crystal & space group & theory & result \\
\hline
monoclinic C$_{17}$H$_{14}$N$_{4}$S & P2$_{1}$ & r2SCAN+rVV10 & average atomic basin volume of carbon from Bader analysis 10.5 Å^3; average atomic basin volume of hydrogen from Bader analysis 6.0 Å^3; average atomic basin volume of nitrogen from Bader analysis 14.1 Å^3; average atomic basin volume of sulfur from Bader analysis 32.9 Å^3 \\
orthorhombic LiPb$_{2}$SbS$_{4}$ & Imma & DFT-r2SCAN & average atomic basin volume of lithium from Bader analysis 4.1 Å^3; average atomic basin volume of lead from Bader analysis 23.9 Å^3; average atomic basin volume of antimony from Bader analysis 20.5 Å^3; average atomic basin volume of sulfur from Bader analysis 28.7 Å^3 \\
orthorhombic Mg$_{8}$Ni$_{2}$In$_{3}$ & Cmmm & DFT-r2SCAN & average atomic basin volume of magnesium from Bader analysis 8.4 Å^3; average atomic basin volume of nickel from Bader analysis 42.9 Å^3; average atomic basin volume of indium from Bader analysis 40.6 Å^3 \\
Ca2MgZn3Ge4 & P-4m2 & DFT-r2SCAN & average atomic basin volume of calcium from Bader analysis 14.8 Å^3; average atomic basin volume of magnesium from Bader analysis 6.4 Å^3; average atomic basin volume of zinc from Bader analysis 17.4 Å^3; average atomic basin volume of germanium from Bader analysis 27.5 Å^3 \\
Rb2Li2USe4 & C2/m & r2SCAN+rVV10 & average atomic basin volume of rubidium from Bader analysis 28.7 Å^3; average atomic basin volume of lithium from Bader analysis 3.6 Å^3; average atomic basin volume of uranium from Bader analysis 21.0 Å^3; average atomic basin volume of selenium from Bader analysis 40.0 Å^3 \\
Sc2NiPd & P4/mmm & DFT-r2SCAN & average atomic basin volume of scandium from Bader analysis 10.9 Å^3; average atomic basin volume of nickel from Bader analysis 21.1 Å^3; average atomic basin volume of palladium from Bader analysis 24.4 Å^3 \\
Ag4Al5 & Cm & DFT-r2SCAN & average atomic basin volume of silver from Bader analysis 19.9 Å^3; average atomic basin volume of aluminum from Bader analysis 13.6 Å^3 \\
monoclinic La$_{4}$Rh$_{4}$Ge$_{3}$ & C2/c & DFT-r2SCAN & average atomic basin volume of lanthanum from Bader analysis 21.7 Å^3; average atomic basin volume of rhodium from Bader analysis 21.9 Å^3; average atomic basin volume of germanium from Bader analysis 20.4 Å^3 \\